Calculated properties

Formula; Symmetry; Case; Theory; Result
YAlO3; Pnma; Si on Al's site; the study of a defect (r2SCAN, against HSE06's band edges); energy of formation of the defect with the Fermi energy at the gap centre, in the growth limit that favours it 0.65 eV
Ca-Ni-Al compound CaNi₉Al₁₀; P3m1; -; r2SCAN; cell volume per atom 13 Å³/atom
NaSr₄CuSb₂Te₂; Pmmn; -; r2SCAN+rVV10; "density 4.86 g/cm3; energy relative to the most stable decomposition products 58 meV/atom; cohesive energy (E_coh) 3.68 eV/atom"
CuZnSe₂ (copper zinc selenide); R3m; -; optB86b-vdW; ΔEf -0.4 eV/atom